We ran rVV10 on Nb4Se3S5 in P3m1 and found that its energy of formation is -1.0 eV/atom. We ran SOGGA on Pt3HfSi4 in Pm, monoclinic (remark: doubtful: it includes the strain energy of another functional's geometry) and found that its energy of formation is -0.7 eV/atom.